With RPBE, we obtain for the (100) NaCl-type dysprosium monoantimonide surface (remark: on (100), C next to Dy, O to Dy and Sb) a RPBE dissociative adsorption energy of CO2 (adjacent fragments) of 0.05 eV. Calculations on LiCu2SbS4 [I-42m] with HSE06 yield a calculated bandgap energy of 1.25 eV. Calculations on Ge on Sc's site in Sr2Sc2O5 [C2/m] with r2SCAN, against HSE06's band edges yield a donor ionization energy of 1.60 eV, an acceptor transition level relative to the valence band maximum of 3.66 eV and a depth of the deepest CTL from the closest band edge of 1.60 eV. With r²SCAN, we obtain for a neutral Ca vacancy in CaAg2Zn3 [P6/mmm] a M_tot(with vacancy) − M_tot(pristine) of 0.00 μ_B. With r²SCAN, we obtain for ZrSn2O6 [Pbcn] an average surface energy of the equilibrium crystal shape of 1.45 J m-2, a fraction of the Wulff shape covered by the predominant {hkl} family of 56 %, a flatness of the equilibrium crystal habit of 1.05, a degree of elongation of the equilibrium particle shape of 1.05, a Wulff shape sphericity Ψ of 0.93 and a 5 nm particle formation energy of -2.322 eV/atom. Calculations on Al3InTe4 [P63mc] with r2SCAN+rVV10 yield a bulk modulus of 25 GPa. With r²SCAN, we obtain for AlGe [P-1] a volume per atom of 21.2 Å3/atom. As measured, YIrSi (Pnma) has a band gap of 0 eV (a metal, no gap). With r²SCAN, we obtain for YIrSi [Pnma] a calculated bandgap energy of 0.00 eV. With r²SCAN, we obtain for gadolinium oxytelluride [I4/mmm] (face: (0 0 1)) an average surface energy of the equilibrium crystal shape of 0.81 J m-2, a fraction of the Wulff shape covered by the predominant {hkl} family of 45 %, a flatness of the equilibrium crystal habit of 1.394, a degree of elongation of the equilibrium particle shape of 1, a Wulff shape sphericity Ψ of 0.90 and a 5 nm particle formation energy of -3.055 eV/atom. Calculations on Cu3Zr4 [I4/mmm] with r²SCAN (remark: the magnetic order is undecided) yield a maximum local moment m_max of 0.40 μ_B, a magnetization of 0.00 T, an unsigned degree of spin polarisation at EF of 0.00 % and an energy advantage of parallel spin alignment over the best alternative arrangement of -4 meV per magnetic atom. Calculations on B2CaGeO6 [R-3] with a search for surface states (r2SCAN) yield a calculated energy depth to which empty surface states extend into the bandgap of 0.32 eV, a calculated band gap narrowing due to occupied surface states of 0.79 eV and a calculated energy range of the band gap covered by surface states of 1.11 eV. Calculations on the (001) Fe4Ga2HMn2 surface [P4/mmm] with RPBE yield a RPBE molecular adsorption energy of CO2 of -0.27 eV. Calculations on As4GeTe8 [F-43m] with r2SCAN+rVV10 yield a formation energy from the elements of 0.03 eV/atom. Calculations on CaGaO(BO3) [Ccc2] with r²SCAN yield a shear modulus G of 27 GPa and a modulus of elasticity of 74 GPa. With HSE06+D3, we obtain for AsIn11S36Y12 [Pm] a formation energy from the elements of -1.44 eV/atom. With r2SCAN+U with independent particles and HSE06's gap, at 589 nm, we obtain for Cs2NiO2 [I4/mmm] (gap: HSE06, wavelength: 589, thickness: 500) a real part of the refractive index at 589 nm (provided the direct gap exceeds the photon energy) of 1.80 and a refractive-index anisotropy Δn at 589 nm (when below the direct energy gap) of 0.269. With r²SCAN, we obtain for Be3Co [P4/mmm] an average energy of a set of vacancies of 1.15 eV. Calculations on CsHf2O12P3 [R-3c] with r²SCAN yield a net magnetization of 0.00 μB per atom. Calculations on Bi3InTe6 [R-3m] with r2SCAN+rVV10 yield a mass density of 7.31 g/cm³, a formation energy ΔEcp relative to the most competing phases of 16 meV atom⁻¹, an energy of cohesion of 2.80 eV/atom and a Fermi-level density of states of 0.01 per eV per atom. Calculations on Y4Zn3In [Im-3m] with r²SCAN yield a specific surface energy of the easiest face in its most favourable termination of 1.06 J m-2. Calculations on La3Ni2Cu9 [Immm] with r²SCAN yield a formation energy from the elements of -0.14 eV/atom. Calculations on the (0001) surface of BiSbTe2S [R3m] with HSE06, as a correction to r2SCAN+rVV10 (remark: from the mean of two unlike faces) yield an ionization energy (HSE06) of 5.10 eV and a depth of the HSE06 conduction band minimum below the vacuum level of 4.46 eV. Calculations on the (110) AcIr2Zn4 surface [P42/mnm] with r²SCAN yield a workfunction of 4.12 eV. With r²SCAN, we obtain for the (102) Ag2GeHgSe4 surface [I-42m] a surface energy of 0.29 J m-2.